Computed values

At the r2SCAN+rVV10 level, tetragonal FrK2Po4Ta (I-42m) shows a density of 6.23 g/cm³ and a formation energy with spin-orbit coupling of -0.606 eV/atom. According to DFT (r2SCAN), monoclinic BiIn6Mg2 (C2/m) has a density of 6.82 g/cm³. At the DFT (r2SCAN) level, V2Pt (Fmmm) shows a density of 11.7 g/cm³. According to DFT (r2SCAN), Mg4(CN2)N2 (Pnma) has a density of 2.74 g/cm³. At the DFT (r2SCAN) level, cubic AlCu (Pm-3m) (remark: elastically unstable) shows a density of 5.82 g/cm³. In the lab, AlCu (η, C2/m) shows a density of 5.31 g/cm³. According to DFT (r2SCAN), Ni4Pt5 (I4/mmm) has a density of 16.6 g/cm³. At the DFT (r2SCAN) level, Fe2CoAuN (P4/mmm) shows a density of 11 g/cm³. According to DFT (r2SCAN), orthorhombic H6Li3Rh (Pnma) has a density of 2.55 g/cm³. At the DFT (r2SCAN) level, orthorhombic Ba2N3Nb (Cmce) shows a density of 5.59 g/cm³. At the DFT (r2SCAN) level, Cu2SnO3 (Imm2) shows a density of 6.27 g/cm³. According to DFT (r2SCAN), monoclinic Ag2F8Ru (C2/m) has a density of 4.72 g/cm³. At the r2SCAN+rVV10 level, triclinic C15H19IN2O4S2 (P1) shows a density of 1.81 g/cm³. According to DFT (r2SCAN), monoclinic Ga5La4Ni2 (P2/m) has a density of 6.57 g/cm³. At the DFT (r2SCAN) level, cubic F6Rb3Y (Fm-3m) shows a density of 3.49 g/cm³. According to r2SCAN+rVV10, monoclinic Bi4GeS7 (Cm) has a density of 6.36 g/cm³. At the r2SCAN+rVV10 level, monoclinic AsCrF (Pc) shows a density of 4.88 g/cm³. At the DFT (r2SCAN) level, hexagonal Fe2Ge (P-62m) shows a density of 8.17 g/cm³. According to DFT (r2SCAN), orthorhombic Mg2PdSc3 (Cmmm) has a density of 3.75 g/cm³. At the r2SCAN+U+rVV10 level, monoclinic F8Mo2O (C2/m) (remark: elastically unstable) shows a density of 3.66 g/cm³. At the DFT (r2SCAN) level, tetragonal Pt2SbSnSr (P4/nmm) shows a density of 10.3 g/cm³. According to r2SCAN+rVV10, K2TcCl6 (Fm-3m) has a density of 2.82 g/cm³. According to DFT (r2SCAN), double perovskite La2MgO6Rh has a density of 6.76 g/cm³. According to DFT (r2SCAN), GdNi2Sn2 (P4/nmm) has a density of 8.83 g/cm³. At the DFT (r2SCAN) level, Ca2P2O7 (P21/c) (remark: elastically unstable) shows a density of 2.95 g/cm³. In experiments on it, the density is 2.947 g/cm³ (α, 295.65 K).